Within AM05, NbAl (space group Pnma) (remark: doubtful: it includes the strain energy of another functional's geometry) is found to have an energy of formation of -0.25 eV/atom.

KScS2 (space group R-3m) was studied in PBEsol, where its energy of formation equals -1.80 eV/atom.

Hf4N2AsSb (space group P-6m2) was studied in HSE06, where its energy of formation equals -1.20 eV/atom.

Sn3CGe2 (space group I-4m2) was studied in r2SCAN, where its energy of formation equals 0.46 eV/atom.

SrRuNiO6 (space group P312) was studied in r2SCAN, where its energy of formation equals -1.48 eV/atom.

Sc2HfC2 (space group Immm) was studied in OFR2, where its energy of formation equals -0.74 eV/atom.

Ba4ZnAu (space group P4/mmm) was studied in HSE06, where its energy of formation equals -0.21 eV/atom.

Within SevenNet-0 (machine-learned potential), Nb2RuCu (space group Cmmm) is found to have an energy of formation of 0.04 eV/atom.

ZrCuGe2 (space group P4/nmm) was studied in HSE06, where its energy of formation equals -0.54 eV/atom.

Rb2H2Te (space group C2/c) was studied in LDA, where its energy of formation equals -0.73 eV/atom.

Within HSE06, ordered MgSe0.6Te0.4 (space group Imm2) is found to have an energy of formation of -1.25 eV/atom.

Within PBEsol, TaO2At (space group Cmcm) (remark: doubtful: it includes the strain energy of another functional's geometry) is found to have an energy of formation of -2.21 eV/atom.